First-principles data

Stillinger-Weber (force field) run on Cd7S5Se2 (space group No. 160), +2% [1-100] uniaxial strain finished: volume = 26 Å³ per atom